RPBE on rescaled r2SCAN geometries run on Ti (titanium) [P63/mmc], free-standing (10-11) nanofilm (thickness 0.45 nm), atomic layers: 4, termination: Ti (both surfaces), as-cut outer layer spacing: 0.37 Å finished: max. site magnetic moment = 0.70 μB, minimum atomic magnetic moment m_min (negative when opposite to the largest moment) = -0.70 μB, signed sum of atomic magnetic moments in the 4-atom cell = 0.00 μB
RPBE on rescaled r2SCAN geometries run on RhSi (rhodium monosilicide) [Pnma], free-standing (010) nanofilm (thickness 0.77 nm), 5-layer slab (remark: functionals differ widely on its moments) finished: max. site magnetic moment = 0.00 μB
RPBE on rescaled r2SCAN geometries run on Nb3Al (triniobium aluminide) [Pm-3n], free-standing wire, 0.46 nm across and running along [110],, 7 atoms/cell, cell formula Al2Nb5 finished: max. site magnetic moment = 1.43 μB, minimum atomic magnetic moment m_min (negative when opposite to the largest moment) = -0.10 μB, signed sum of atomic magnetic moments in the 7-atom cell = 1.84 μB
r2SCAN on rescaled PBEsol geometries run on Ni [Fm-3m], free-standing 2.94 nm thick (100) film, 17 atomic layers finished: max. site magnetic moment = 0.81 μB, minimum atomic magnetic moment m_min (negative when opposite to the largest moment) = 0.74 μB, signed sum of atomic magnetic moments in the 17-atom cell = 12.76 μB